Computed values

α-alumina [R-3c], H_i-O_i complex / HSE06 / spin magnetic moment in the +2 charge state 1 μ_B / spin magnetic moment in the +1 charge state 0 μ_B / spin magnetic moment in the -1 charge state 0 μ_B
monoclinic HfO2 [P21/c], Ca on Hf's site next to N on O's site / HSE06 (remark: the host may rearrange around Ca_Hf–N_O(+4); Ca_Hf–N_O(+4) may not be converged) / spin magnetic moment in the +4 charge state 1 μ_B
HfZrO4 [Pc], La on Zr's site next to Y on Zr's site, an ordered alloy / HSE06 (remark: the host may rearrange around La_Zr–Y_Zr(+2)) / spin magnetic moment in the +2 charge state 2 μ_B
hexagonal gallium nitride, Al_Ga-Ca_Ga complex / HSE06 / spin magnetic moment in the +1 charge state 2 μ_B / spin magnetic moment in the 0 charge state 1 μ_B / spin magnetic moment in the -1 charge state 0 μ_B
4H-silicon carbide, Ga_Si-Vac_Si complex / HSE06 (remark: Ga_Si–v_Si can rearrange into a lower defect) / spin magnetic moment in the -2 charge state 3 μ_B